NiPdSi2 (Pmc21) by r2SCAN+rVV10 -> bulk modulus 178 GPa
Ba5AlI4 (I4/m), (231) surface by r2SCAN -> surface energy 0.32 J/m²